zinc-blende GaSb (F-43m) was studied in PBE, where its calculated band-gap energy equals 0.00 eV. Measurements on GaSb (F-43m) find a band gap of 0.73 eV (zincblende, 300 K).